Compound, Symmetry, Functional, Calculated energy band gap [eV]
Pb5Bi2S8, P-3m1, HSE06, 0.93